First-principles data

Formula	Symmetry	Functional	Atomic volume [A^3/atom]
NbO2F	Pma2	DFT-r2SCAN	15